Computed values

## SrCdAsI (space group R-3m), +2% biaxial strain in the (0001) plane, other dimensions held
PET-OMat-S+D3(BJ) (machine-learned potential) results
remark: without LO-TO splitting
top optical phonon: 171 cm⁻¹

## LiInTe2 (space group R-3m)
r2SCAN-L results
energy of formation: -0.63 eV per atom

## Mg3N2 (space group P6_3/mmc), -2.25% biaxial strain in the (0001) plane
SG4 results
volume: 12.1 Å³ per atom

## Ca2Ni3As (space group R-3m)
DFT-PBEsol results
remark: without LO-TO splitting
top optical phonon: 244 cm⁻¹

## AgBSe2 (space group Cc), at 4 GPa
DFT-r2SCAN results
remark: doubtful: this method may have relaxed the cell to another structure than the given one
lowest optical phonon at the zone centre (negative if imaginary): 32.88 cm⁻¹
mean electronic relative permittivity: 7.942

## Sr2Ni2Ru2SiGe3 (space group C2)
PET-OMat-S (machine-learned potential) results
transverse speed of sound in a polycrystal: 2.707 km/s
elastic Debye temperature: 337.6 K

## YFe2GeSi (space group I4mm), +0.75% biaxial strain in the (001) plane
MACE-MPA-0 (machine-learned potential) results
lowest optical phonon at the zone centre (negative if imaginary): 110.8 cm⁻¹

## Sc3As2S (space group P-3m1), +1.2% biaxial strain in the (0001) plane
MS0 results
calculated band gap: 0.00 eV

## RbPtO6I (space group P312), on the lattice of KPtO6I
evGW@r2SCAN results
calculated smallest direct gap: 5.100 eV

## Zr3Ag3Cu2 (space group P-62m)
EAM (force field) results
remark: doubtful: it relaxed to a cell whose proportions differ from the given one's by over 8%
lowest optical phonon at the zone centre (negative if imaginary): 57.82 cm⁻¹

## NbRuIrCo (space group Pmmm), at 4.5 GPa
DFT (LDA) results
density of states within about 0.2 eV of the Fermi level: 0.853 states/eV per atom
mean Fermi velocity: 4.120 10⁵ m/s

## In3GaTeSe2S (space group Pm)
DFT-PBEsol results
remark: doubtful: it relaxed to a cell whose proportions differ from the given one's by over 8%
bulk modulus: 34 GPa

## Ti3IrPdIn3 (space group P-6)
DFT-PBEsol results
bulk modulus: 134 GPa

## Fe3CoNi2Ge2 (space group Fmmm)
PET-OMat-S (machine-learned potential) results
remark: without LO-TO splitting
top optical phonon: 292 cm⁻¹

## Ta2RuAl3 (space group R-3m)
DFT-HSE06 results
remark: without LO-TO splitting
top optical phonon: 541 cm⁻¹

## ordered GaP0.5As0.5 (space group R-3m)
DFT-r2SCAN results
lattice constant a: 3.926 Å
lattice constant c: 39.05 Å
density: 4.690 g/cm³
mean distance to the nearest neighbour: 2.377 Å